Computed values

- AlN [P63mc], ordered alloy with Sc on 1 of 8 Al sites, wurtzite structure, neutral Al7ScN8 cell of symmetry P3m1, in shear on (10-10) along [-12-10], other stresses relaxed: GGA-PBEsol (remark: not checked against measurements; earlier instabilities weren't tested) theoretical strength in shear τth (first local maximum of the Cauchy stress) 11.7 GPa, γ_eng at τ_peak 19.6 %, relative change in theoretical shear strength compared with the undoped material -30.2 %
- Si [Fd-3m, no. 227], (111)[11-2] shear superimposed on a constant hydrostatic tensile stress of 2 GPa, other stress components relaxed, stress and strain relative to the hydrostatic state: GGA-PBEsol (remark: not checked against measurements) theoretical strength in shear τth (first local maximum of the Cauchy stress) 7.03 GPa, γ_eng at τ_peak 28 %